DFT results

r2SCAN gives Cl adatom on bcc Mo(100), one per surface cell (surface cell area 159 Å²) (remark: the bare face reconstructs in this cell) an average Mo–Cl bond length between deposited atoms and the substrate of 2.50 Å.